Calculated properties

Compound, Space group, System, Theory, Remark, Result
short-circuited Pd(001)/wurtzite Al0.67Sc0.33N(0001)/Pd(001) capacitor, -, "8 cation layers, ordered zigzag chains of the minority cation, mismatch taken up by straining the fcc Pd, abrupt interfaces, no domain walls", r2SCAN+rVV10, not checked against measurements; the electrode is strained by up to 6.7%; an electrode reconstructed, out-of-plane polarization in the film's middle as a share of the bulk's 96 %
aqueous cleavage of the Ge-O bond of Ge(GeH3)3-OH (a cluster model of germanium) by F⁻, -, "plus 3 explicit H2O, etchant conc. 1 M, proceeding associatively on a path other than the lowest found", ωB97M-V/SMD//B3LYP-D4, "this method missed its lab check; rough, as a constrained structure stands in for a saddle", Gibbs energy barrier at 25 °C (largest rise from the reactants or any minimum reached first) 85.4 kJ/mol
(100) surface of δ-ZnCl2, -, "reaction Zn* + 2 Cl* + 2 HI(g) → Zn vacancy + ZnI2(g) + 2 HCl(g) at a top Zn atom (originally bonded to 4 Cl), 1.82 nm² supercell", ωB97M-V//r2SCAN+rVV10, r2SCAN+rVV10 missed its lab check on which materials etch, overall reaction energy per atom removed 2.00 eV
amorphous InZnO_x (In/Zn = 5/1), -, "O atom (bonded to 3 In and 1 Zn at 1.91 to 2.26 Å), defect-free, melt-quenched sample 6", LAK on r2SCAN geometries, such values missed their lab check; a learned potential made the glass, quadrupole coupling C_Q of ¹⁷O -1.83 MHz
TiN, Fm-3m, "Bi migration by the vacancy mechanism, on Ti's site, paired with a vacancy of Ti", PBEsol on r2SCAN geometries, the same calculation in r2SCAN missed its lab check, activation energy of diffusion at a fixed vacancy concentration 3.23 eV
(101) surface of α-cristobalite SiO2 with 4.9 Q³ silanols/nm², -, "band of the scissor of SiH2 bonded to Cl and O (one mode per cell) at the reacting site after the step O-SiMe3* + SiH2Cl2 → O-SiH2Cl* + SiMe3Cl (earlier: SiMe3(NMe2) binds at O-H and loses NMe2 as HNMe2), 1.6 nm² surface cell", r2SCAN+rVV10, not checked against measurements; the product may have lower forms, "infrared intensity (per cell, field normal to the surface) 47 km/mol"
tetragonal N3 Nb4, I4/mmm, "vacancy-assisted Y migration, Nb-site species + V_Nb pair, chemical-potential range cut off by elemental precipitation or spontaneous vacancies, stability against other compounds not imposed", optB86b-vdW on r2SCAN geometries, the same calculation in r2SCAN missed its lab check; diffusion in real samples may be far faster, activation energy of diffusion with equilibrium vacancies (Nb-rich) 5.86 eV; activation energy of diffusion with equilibrium vacancies (N-rich) 3.85 eV
baddeleyite (ZrO2), -, "Nb–La complex (Nb_Zr–La_Zr), charge -1, spin 1/2, about C1 symmetry, nucleus: O with 3 Zr at 2.08 to 2.35 Å, 1 Nb at 2.25 Å and 1 O at 2.39 Å, 2.25 Å from the atom with the most spin", r2SCAN on HSE06 geometries, "the sign means little, as η is near 1", quadrupole coupling eQVzz/h of ¹⁷O -1.34 MHz
"thermal atomic layer deposition of nickel on Ni(111) from Ni(dmap)2 and H2O2, dosed in that order", -, "doses: 10 Pa for 2 s then 100 Pa for 10 s, with 5 s purges, dmap: 1-dimethylamino-2-propoxide", a mean-field microkinetic model on r2SCAN+rVV10//rev-vdW-DF2 (worse than guessing on published processes), "this model missed its lab check; the model has no sink for the precursor's carbon, so any that stays limits growth; no growth of Ni, with solid C favoured; that may be false, as this functional puts deposition too far uphill", net Ni growth per cycle (100 °C) 0.00 atoms/nm²
bare monoclinic HfO2(-111), -, "N atom (bonded to 3 C, and to Hf of the surface) of intact adsorbed NMe3, coverage 0.76 per nm²", r2SCAN+rVV10, -, bond length N-C 1.48 Å; bond length N-Hf (to the surface) 2.49 Å; height above the adsorbate-free surface's top heavy atom 1.2 Å
cubic SrTiO3, Pm-3m, Ag-for-Ti substitution (Ag_Ti), r²SCAN, -, "distance from the Ag atom to its nearest neighbour, O (charge -2) 2.09 Å; displacement of the Ag atom from the lattice site (charge -2) 0.00 Å; distance from the Ag atom to its nearest neighbour, O (charge -3) 2.16 Å; displacement of the Ag atom from the lattice site (charge -3) 0.12 Å"
cubic Y2O3, -, "Sb-for-Y substitution (Sb_Y), charge -3, spin 1/2, on the Y site with 6 O at a mean 2.28 Å, about C2 symmetry, nucleus: O with 3 Y at 2.20 to 2.23 Å, 3.26 Å from the atom with the most spin, mean of 2 alike", DD-PBE0 on HSE06 geometries, this charge is never the stable one, isotropic ¹⁷O hyperfine coupling a -12.7 MHz; axial ¹⁷O hyperfine coupling b (A∥ = a + 2b) -3.27 MHz; quadrupole coupling eQVzz/h of ¹⁷O -0.77 MHz; net spin on the atom (in its Voronoi cell) 0.028 electrons
bare Cu2O(111) surface, -, "surface Cu atom (bonded to O; 0.9 Å below the adsorbate-free surface's top heavy atom; one of 4 alike) beside reacted GaMe3 (split into C2H6Ga (on O) and CH3O (with O from the slab, with no bond to the surface)), coverage 0.81 × 10¹⁴ cm⁻²", r2SCAN+rVV10, "another termination may be more stable; the surface is metastable, as it has a lower form; includes a rearrangement of the slab; other products may be lower", bond length Cu-O 1.86 Å
Si₂Ge≡Ge• centre near the SiO2/relaxed Si0.5Ge0.5(001) interface, -, "0.9 Å into the Si0.5Ge0.5 from interface 1, total charge 0, reaction: Ge• + HCl → Ge-Cl + H", HSE, "one path at one site in one model; the released atom ends up bonded, not free; an end point may not be fully relaxed; the path dips below its start; the path dips below its end; the products have a lower arrangement; not checked against measurements", reaction energy (final less initial state) -0.26 eV
acacH* → acac* + H* on Al/Ru-terminated RuAl(110), -, "Hacac: acetylacetone (enol), acac: acetylacetonate", optB88-vdW//rev-vdW-DF2, the same calculation in rev-vdW-DF2 missed its lab check, activation barrier from the adsorbed reactant 0.40 eV; energy of the transition state relative to the gas-phase reactant -1.36 eV
4H-SiC, P63mc, "C–Al complex (C_Si–Al_Si), lowest-energy structure taken separately for each charge", r²SCAN, not checked against measurements, "relaxation volume (charge 0) -6.3 Å³; slope of the formation energy with tensile biaxial strain in the (001) plane (charge 0) 181 meV/%; slope of the formation energy with tensile strain under uniaxial stress along [100] (charge 0, minimum over orientations) 46 meV/%; slope of the formation energy with tensile strain under uniaxial stress along [100] (charge 0, maximum over orientations) 117 meV/%"